Computed values

r²SCAN+rVV10 gives P4/nmm LaOF(101) on monolayer MoTe2 (remark: an idealized interface; this method failed its lab check) a clamped-ion inverse interface capacitance of 7.7 m²/F and an additional equivalent oxide thickness (EOT) with clamped ions of 2.6 angstrom. r²SCAN+rVV10 predicts that Pm-3m SrTiO3(110) on P-62m CaP(10-10) has an interfacial work of separation of 1.24 J/m^2, a smallest cross-interface atomic separation of 1.68 angstrom and an interface dipole Δ of 1.40 eV. r²SCAN+rVV10 gives Fm-3m HoS(100) on I4/mmm Sr2TiO4(001) (remark: this method failed a lab check: work of separation) an interfacial work of separation of 1.95 J/m^2. r²SCAN with hybrid band edges predicts that amorphous Ba0.7Nb0.3O1.45 on 4H-SiC (remark: a learned potential made the glass; this method failed a lab check: barrier for electrons) has a ΔEc (barrier for electrons) of -0.025 eV. r²SCAN+rVV10 gives the Sb(0001)–TiS3 monolayer interface a Wad (unrelaxed) of 0.318 J/m^2, a vertical separation dz at the interface of 3.341 angstrom, a work function Φ of the contact of 4.185 eV and a change in vacuum level upon adsorption of the 2D material of 0.807 eV. r²SCAN+rVV10 with HSE06 band edges predicts that the PtSeTe/WSi2N4 vdW heterojunction has a band offset CBM(top layer) − CBM(bottom layer) of -0.661 eV. r²SCAN+rVV10 gives NbIr(101) (P4/mmm)/Al2O3(0001) (R-3c) (remark: this method failed a lab check: work of separation) an interfacial work of separation of 2.09 J/m^2. r2SCAN gives the α-FeSi2–Si(001) interface, with interfacial Mg an interfacial energy σ of 1.03 J/m^2. r2SCAN predicts that the Ta–c-BN(110) interface has an interfacial energy σ of 2.79 J/m^2. HSE06 + SOC gives the InxAl1−xSb (x = 0.5)–InxAl1−xSb (x = 0.6875) heterointerface, strained to In0.6875Al0.3125Sb (001) a band offset CBM(second layer) − CBM(first layer) of -0.196 eV, a band offset VBM(first layer) − VBM(second layer) of -0.055 eV, a calculated band gap of the first layer of 0.884 eV and a calculated band gap of the second layer of 0.634 eV. r²SCAN+rVV10 gives ZnSe(110) (F-43m)/AlInP2(100) (P-4m2) [zincblende (110)] an interfacial work of separation of 1.65 J/m^2, a min. cross-interface atomic distance of 2.32 angstrom and an interface dipole Δ of -0.15 eV. r2SCAN gives the Y5Si3–Si(001) interface, with interfacial C an interfacial energy σ of 0.29 J/m^2. r2SCAN predicts that Mg in place of Al, Ga or In at the interface of In0.5Al0.5P on In0.5Ga0.5P(001) (1.55×10¹⁴ per cm²) has an energy of segregation to the interface from within In0.5Ga0.5P of 0.04 eV, an energy of segregation to the interface from within In0.5Al0.5P of -0.12 eV and a partition energy in In0.5Al0.5P relative to In0.5Ga0.5P of 0.15 eV. r2SCAN predicts that the ScRh–AlAs(001) interface has an interfacial energy σ of 0.63 J/m^2. r²SCAN with HSE06 band edges predicts that a crystalline W3MoN4 electrode on amorphous HfO2, interfacial oxygen 2 nm⁻² (remark: a learned potential made the glass; doubtful) has an EF − Ev at the interface of 3.776 eV. r²SCAN+rVV10 gives I-42d ZnSnP2(110) on P-4m2 AlGaAs2(100) [zincblende (110)] an interfacial work of separation of 1.97 J/m^2, a min. cross-interface atomic distance of 2.35 angstrom and an interface dipole Δ of 0.11 eV. HSE06 + SOC gives InAs/Al0.8125Ga0.1875As0.375Sb0.625 on GaSb(001) a band offset CBM(second layer) − CBM(first layer) of 1.152 eV, a band offset VBM(first layer) − VBM(second layer) of -0.144 eV, a calculated band gap of the first layer of 0.263 eV and a calculated band gap of the second layer of 1.271 eV. r2SCAN gives AuIn2 on c-BN(110) an interfacial energy σ of 3.50 J/m^2. HSE06 gives C_As or C_P at the In0.5Ga0.5P/GaAs(001) interface (1.56×10¹⁴ per cm²) an energy of segregation to the interface from within GaAs of 0.02 eV, an energy of segregation to the interface from within In0.5Ga0.5P of -0.25 eV and a partition energy in In0.5Ga0.5P relative to GaAs of 0.27 eV. r²SCAN with HSE06 band edges gives Pt3Sn on InAlP2(001) (remark: this method failed its lab check) an Ec − EF at the interface of 1.19 eV and an EF − Ev at the interface of 1.04 eV. r²SCAN+rVV10 with HSE06 band edges predicts that the GeTe(100) (Fm-3m)/Ba2MgWO6(100) (Fm-3m) heterointerface has a band offset VBM(film) − VBM(substrate) of 3.58 eV and a band offset CBM(film) − CBM(substrate) of -0.42 eV. r²SCAN+rVV10 predicts that Cd(0001) on Co-ended CoSi(111) (FeSi structure) has an interfacial work of separation of 1.68 J/m^2, an adhesion energy Wad (capped at twice the metal's surface energy) of 0.92 J/m^2, a wetting angle of 0 ° and a film–substrate separation of 1.75 angstrom. r2SCAN predicts that C_Ge or C_Si at the SiO2/Si0.5Ge0.5(001) interface (1.62×10¹⁴ per cm²) (remark: energies inside the oxide are probably several eV too high; an idealized interface; this method failed its lab check) has a substitutional impurity energy on the silicon site in the bulk region of Si0.5Ge0.5, referenced to the principal interface site of 0.99 eV, a substitutional impurity energy on the germanium site in the bulk region of Si0.5Ge0.5, referenced to the principal interface site of 1.00 eV, a substitutional impurity energy on the germanium site in the sixth atomic plane of Si0.5Ge0.5, referenced to the principal interface site of 0.95 eV, an energy relative to the main interface site (Si site, third atomic layer of Si0.5Ge0.5) of 0.78 eV, a substitutional impurity energy on the silicon site in the second atomic plane of Si0.5Ge0.5, referenced to the principal interface site of 0.19 eV and a substitutional impurity energy on the germanium site in the second atomic plane of Si0.5Ge0.5, referenced to the principal interface site of 0.00 eV. r²SCAN+rVV10 predicts that Ti2AlC(0001) (P6_3/mmc)/Gd2BiO2(103) (I4/mmm) has an interfacial work of separation of 2.61 J/m^2, a smallest cross-interface atomic separation of 2.08 angstrom and a ΔΦ (film relative to the substrate) of 1.00 eV.